| Crystal | Symmetry | Method | Difference between the lowest direct and fundamental band gaps (E_dir − Eg) in DD-r2SCANH [eV] |
|---|---|---|---|
| CdZn4S5 | No. 186 | DD-r2SCANH with spin-orbit coupling | 0.00 |
| Ag2MoO4 | P-1 | DD-r2SCANH with spin-orbit coupling | 0.05 |